Calculated properties

Q: What does DFT (r2SCAN) give for an In atom (bonded to 6 O at 2.07 to 2.30 Å) in InGaZnO₄ quenched into the amorphous state at 3 K ps⁻¹ (quenched structure 7, no defects) (remark: such values missed their lab check, which had only other elements; a learned potential made the glass)?
A: The C_Q(¹¹⁵In) is -152 MHz and the electric-field-gradient (EFG) asymmetry η is 0.46.